Computed values

crystal	case	theory	remark	C_Q(⁷¹Ga) [MHz]
low-density non-crystalline InGaZnO4 (mass density 4.75 g/cm³)	Ga atom (bonded to 4 O; 3.21 Å from the defect) at an O vacancy holding one H (charge -1; as H on metal; the missing O was bonded to 2 In and 1 Ga; nearest metals Ga at 1.7 Å, In at 2.6 Å, Ga at 3.2 Å, Zn at 3.3 Å and In at 3.5 Å)	LAK on r2SCAN geometries	such values missed their lab check; a learned potential made the glass; it may ionize in a larger cell; metals trap two of the electrons, and in HSE06 such forms are almost never as stable as charge +1; the sign means little, as η is near 1	9.0